Computed values

With LC-ωPBE-D3(BJ)/SMD//B3LYP-D4, we obtain for the splitting of the germanium model compound GeH2(GeH3)-GeH3 at the Ge-Ge bond by the HF2⁻ anion in water (explicit solvation by 6 extra waters, 1 molar etchant, direct channel, not via an adduct) (remark: this method missed its lab check; no saddle was found, so a constrained structure stands in for it) a ΔG‡(TS1) vs. separated reactants, Ge-F forms, Ge-Ge breaks, 2 H transfers, 25 °C of 166.5 kJ mol⁻¹.

Calculations on Al-O cleavage by HCl(aq) in a model of Al silicate (cluster: [Al(OH)3-OSi(OH)3]⁻) (microsolvated by 3 additional H2O, c(preassociated etchant) = 1 mol/L, entering ligand first adds to the metal center) with LC-ωPBE-D3(BJ)/SMD//B3LYP-D4 (remark: this method missed its lab check; includes the metal's uptake of water; the metal may hold too few waters; forms with a further bridge, which can be much lower, were left out) yield a Gibbs free energy difference ΔG at 25 °C of transition state 1 (Al-Cl formation accompanied by H transfer) with respect to the sum of the isolated reactants of 13.3 kJ mol⁻¹.

Calculations on the Si–H bond-breaking reaction of Si(OSiH3)(SiH3)2–H, a cluster model for native SiO_x on Si, with NH2O⁻(aq) (plus 3 explicit H2O, etchant conc. 1 M, proceeding associatively) with ωB97M-V/SMD//B3LYP-D4 (remark: this method missed its lab check) yield a Gibbs free energy difference ΔG at 25 °C of transition state 1 (Si-O formation accompanied by H transfer) with respect to the sum of the isolated reactants of 11.5 kJ mol⁻¹, a free energy ΔG of the reaction intermediate referenced to infinitely separated reactants (adduct, 25 °C) of -26.6 kJ mol⁻¹, a G(TS2) − G(separated reactants) for the Si–H bond-breaking and H-transfer step at 25 °C of 46.3 kJ mol⁻¹ and a free energy of the product complex with respect to the isolated reactants at 25 °C of -82.5 kJ mol⁻¹.

With DLPNO-CCSD(T)/CBS//B3LYP-D4 plus ωB97M-V/SMD solvation, we obtain for the aqueous oxidation of the Si-Si bond of SiH2F-SiH3 (a cluster model of silicon) by H2O2 with F⁻ (3 further explicit waters, etchant at 1 mol/L, its parts already together, multistep oxidation) (remark: this method missed its lab check; no saddle was found, so a constrained structure stands in for it) a Gibbs free energy difference ΔG at 25 °C of transition state 1 (Si-O formation accompanied by H transfer) with respect to the sum of the isolated reactants of 43.0 kJ mol⁻¹.

Calculations on the aqueous cleavage of the Si-O bond of Si((CH2)3NH2)(OH)2-OSiH3 (a cluster model of a low-k film or a silane's monolayer) by H3PO4 (3 further explicit waters, etchant at 1 mol/L, associative path) with ωB97M-V/SMD//B3LYP-D4 (remark: this method missed its lab check; in ωB97M-V/SMD it lies below a neighboring minimum, so is no barrier from that side) yield a free energy of the Si–O bond-forming transition state TS1 relative to the isolated reactants at 25 °C of 9.2 kJ mol⁻¹.

Calculations on the Si–Si bond-breaking reaction between OH⁻ and SiF3-Si(SiH3)2GeH3, a cluster model for SiGe, in water (plus 3 explicit H2O, etchant conc. 1 M, proceeding associatively) with ωB97M-V/C-PCM//B3LYP-D4 (remark: this method missed its lab check; no saddle was found, so a constrained structure stands in for it) yield a Gibbs free energy difference ΔG at 25 °C of transition state 1 (Si-O formation accompanied by H transfer) with respect to the sum of the isolated reactants of 46.2 kJ mol⁻¹.

Calculations on H3PO4-promoted Si–O bond cleavage by water in the hafnium silicate cluster Si(OH)3-OHf(OH)3 in aqueous solution (plus 3 explicit H2O, etchant conc. 1 M, proceeding associatively) with LC-ωPBE-D3(BJ)/SMD//B3LYP-D4 (remark: this method missed its lab check; in ωB97M-V/SMD it lies below a neighboring minimum, so is no barrier from that side; includes the metal's uptake of water; the metal may hold too few waters; forms with a further bridge, which can be much lower, were left out) yield a free energy of TS1 with respect to the isolated reactants at 25 °C (Si–O formation with 2 H transfers) of -6.0 kJ mol⁻¹ and a Gibbs free energy of TS2 (Si–O bond cleavage) relative to the separated reactants at 25 °C of -1.2 kJ mol⁻¹.

Calculations on Ga–O bond cleavage by H3PO4 in the gallium silicate cluster model Ga(OH)2(H2O)-OSi(OH)3 in aqueous solution (3 additional explicit water molecules, 1 M etchant, pathway in which the metal first binds the incoming group) with PBE0-D3(BJ)/SMD//B3LYP-D4 (remark: this method missed its lab check; in ωB97M-V/SMD it lies below a neighboring minimum, so is no barrier from that side; includes the metal's uptake of water; the metal may hold too few waters; forms with a further bridge, which can be much lower, were left out) yield a Gibbs free energy difference ΔG at 25 °C of transition state 1 (Ga-O formation accompanied by H transfer) with respect to the sum of the isolated reactants of -11.0 kJ mol⁻¹ and a relative Gibbs energy of the third transition state (hydrogen transfer, 25 °C, separated reactants = 0) of -31.0 kJ mol⁻¹.

Calculations on the aqueous cleavage of the Ge-O bond of GeH2(GeH3)-OH (a cluster model of germanium) by acid hydrolysis with H3O⁺ (3 further explicit waters, etchant at 1 mol/L, associative path) with PBE0-D3(BJ)/SMD//B3LYP-D4 (remark: this method missed its lab check; no saddle was found, so a constrained structure stands in for it) yield a free energy of the Ge–O bond-forming transition state TS1 relative to the isolated reactants at 25 °C of 28.1 kJ mol⁻¹ and a Gibbs free energy of TS2 (Ge–O bond cleavage) relative to the separated reactants at 25 °C of 25.6 kJ mol⁻¹.

With r2SCAN-D4/SMD//B3LYP-D4, we obtain for the aqueous oxidation of the Si-Si bond of SiH(SiH3)F-SiH3 (a cluster model of silicon) by H2O2 with HF (3 further explicit waters, etchant at 1 mol/L, its parts already together, multistep oxidation) (remark: this method missed its lab check; in ωB97M-V/SMD it lies below a neighboring minimum, so is no barrier from that side) a Gibbs free energy difference ΔG at 25 °C of transition state 1 (Si-O formation accompanied by H transfer) with respect to the sum of the isolated reactants of 33.9 kJ mol⁻¹.

With DLPNO-CCSD(T)/CBS//B3LYP-D4 plus ωB97M-V/SMD solvation, we obtain for the hydrolysis of the Si–H bond of the silicon cluster model SiH(SiH3)(OH)-H in water (microsolvated by 3 additional waters, in pure water, associative channel) (remark: this method missed its lab check; in ωB97M-V/SMD it lies below a neighboring minimum, so is no barrier from that side) a free energy of TS1 with respect to the isolated reactants at 25 °C (Si–O formation with 2 H transfers) of 103.5 kJ mol⁻¹.

Calculations on the reaction SiF3-SiH2F + OH⁻ (Si-Si cleavage, aqueous, Si cluster model) (plus 3 explicit H2O, etchant conc. 1 M, proceeding associatively) with ωB97M-V/C-PCM//B3LYP-D4 (remark: this method missed its lab check; no saddle was found, so a constrained structure stands in for it) yield a free energy of the Si–O bond-forming transition state TS1 relative to the isolated reactants at 25 °C of 36.4 kJ mol⁻¹.

With ωB97M-V/SMD//B3LYP-D4, we obtain for the reaction of HF with Al(OH)F(H2O)–OAl(OH)2(H2O) (model compound for Al2O3) that cleaves the Al–O linkage in aqueous solution (3 additional explicit water molecules, 1 M etchant, pathway in which the metal first binds the incoming group) (remark: this method missed its lab check; includes the metal's uptake of water; the metal may hold too few waters; forms with a further bridge, which can be much lower, were left out) a free energy of the Al–F bond-forming transition state TS1 relative to the isolated reactants at 25 °C of -10.6 kJ mol⁻¹.

With ωB97M-V/C-PCM//B3LYP-D4, we obtain for H2PO4⁻-induced Si–N scission of Si(OSiH3)2(NH2)-NHSiH3 (SiON cluster model) in water (plus 3 explicit H2O, etchant conc. 1 M, proceeding associatively) (remark: this method missed its lab check; no saddle was found, so a constrained structure stands in for it) a free energy of the Si–O bond-forming transition state TS1 relative to the isolated reactants at 25 °C of 45.4 kJ mol⁻¹.

With PBE0-D3(BJ)/SMD//B3LYP-D4, we obtain for the Si-Si bond oxidation of SiF3-Si(SiH3)2GeH3 (SiGe cluster model) by HO2⁻ in aqueous solution (with 3 extra water molecules treated explicitly, 1 mol L⁻¹ etchant, oxidation via a multistep mechanism) (remark: this method missed its lab check; no saddle was found, so a constrained structure stands in for it) a free energy of the Si–O bond-forming transition state TS1 relative to the isolated reactants at 25 °C of 30.5 kJ mol⁻¹.

With r2SCAN-D4/SMD//B3LYP-D4, we obtain for the aqueous oxidation of the Si-Ge bond of Si(OH)2-Ge on an edge of a ten-atom cage cut from silicon and capped with H, as on a (100) face, with Si elsewhere (a cluster model of SiGe) by H2O2 (3 further explicit waters, etchant at 1 mol/L, multistep oxidation) (remark: this method missed its lab check; in ωB97M-V/SMD it lies below a neighboring minimum, so is no barrier from that side) a Gibbs free energy difference ΔG at 25 °C of transition state 1 (Si-O formation accompanied by H transfer) with respect to the sum of the isolated reactants of 42.0 kJ mol⁻¹.